{"compound": "CsO3Cl", "space_group": "#160", "system": "(11-20) facet, slab thickness = 9.5 Å", "method": "AM05", "calculated smallest direct gap [eV]": 4.931}
{"compound": "Cs2KRhCl6 (cesium potassium rhodium chloride)", "space_group": "#225", "system": "(110) facet, slab thickness = 14.9 Å", "method": "HISS+SOC", "calculated smallest direct gap [eV]": 3.967}